Crystal & Space group & Method & ⟨ħω_p⟩ [eV] \\
\hline
TlSn$_{2}$Se$_{3}$ & #71 & r²SCAN+rVV10, from the Fermi surface & 4.19 \\
Th$_{2}$Zn$_{2}$Te & #166 & r²SCAN+rVV10, from the Fermi surface & 1.86 \\
Hf3Te2 & I4/mmm & r²SCAN, from the Fermi surface & 3.07 \\
Ta$_{2}$GaSb$_{3}$ & #115 & r²SCAN, from the Fermi surface & 2.01 \\
KCo$_{2}$N$_{2}$ & #140 & r²SCAN+rVV10, from the Fermi surface & 2.23 \\
Ba$_{3}$Ge$_{2}$N$_{2}$ & #11 & r²SCAN+rVV10, from the Fermi surface & 1.97 \\
YVB$_{4}$ & #55 & r²SCAN, from the Fermi surface & 1.82 \\
MgAg5Au4 & P-1 & r²SCAN, from the Fermi surface & 7.51 \\
Bi3Te2S2 & C2/m & r²SCAN+rVV10, from the Fermi surface & 2.96 \\
Nb$_{2}$InB & #194 & r²SCAN, from the Fermi surface & 3.01 \\
Na$_{3}$Ba$_{2}$Si$_{2}$ & #65 & r²SCAN, from the Fermi surface & 3.30 \\
CsTlPb & #8 & PBEsol, from the Fermi surface & 2.93 \\
Ni2Si3 & P63/mmc & r²SCAN, from the Fermi surface & 6.37 \\
B2 ScPd & - & r²SCAN, from the Fermi surface & 6.82 \\
BaMg$_{2}$Ge$_{2}$ & #139 & r²SCAN, from the Fermi surface & 1.94 \\
Hf3N & R-3c & r²SCAN, from the Fermi surface & 2.98 \\
V$_{2}$MoRe & #225 & r²SCAN, from the Fermi surface & 7.04 \\
Cs$_{2}$BiHgI$_{6}$ & #225 & r²SCAN+rVV10, from the Fermi surface & 2.47 \\
BaZnSi & P63/mmc & r²SCAN, from the Fermi surface & 2.01 \\
LiLu2Te3 & C2/m & r²SCAN+rVV10, from the Fermi surface & 3.50 \\
Cr$_{2}$B (dichromium boride) & #140 & r²SCAN, from the Fermi surface & 4.18 \\
YRu$_{2}$Al$_{10}$ & #63 & r²SCAN, from the Fermi surface & 2.16 \\
Rh3InPbS2 & R-3m & r²SCAN+rVV10, from the Fermi surface & 0.49 \\
TlNb$_{4}$O$_{5}$F & #123 & r²SCAN, from the Fermi surface & 2.53 \\
zirconium tin carbide MAX phase & #194 & r²SCAN, from the Fermi surface & 4.91 \\
antiperovskite Y$_{3}$TlC & - & r²SCAN, from the Fermi surface & 0.59 \\
Sc$_{3}$Ir$_{2}$ & #164 & r²SCAN+rVV10, from the Fermi surface & 3.81 \\
SnTa3S6 & P63/mcm & r²SCAN, from the Fermi surface & 2.36 \\
ZrNbBe$_{2}$ & #38 & r²SCAN, from the Fermi surface & 3.48 \\
Ca2PdGa7 & P-4m2 & r²SCAN, from the Fermi surface & 5.00 \\
La3Cr2N6 & I4/mmm & r²SCAN, from the Fermi surface & 2.68 \\
LiTiO$_{2}$ & #141 & r²SCAN+rVV10, from the Fermi surface & 2.86 \\